Simulation summary

monoclinic La<sub>2</sub>NiGaO<sub>6</sub> (space group C2/m), spin-polarized, FM
functional: DFT-r2SCAN
net magnetic moment: 0.10 μB/atom

GeHfO3 (space group Pm-3m), at 3 GPa
functional: BLYP
remark: doubtful
hole mass (harmonic mean over directions): 1.633 m_e

orthorhombic Ti<sub>2</sub>W<sub>2</sub>Co<sub>2</sub>NiPt (space group Cmmm)
functional: mBEEF
density of states within about 0.2 eV of the Fermi level: 0.878 states/eV per atom

rhombohedral HfSn<sub>2</sub>S<sub>3</sub>Se<sub>3</sub> (space group R3)
functional: r2SCAN+rVV10
mean electron effective mass: 0.49 m_e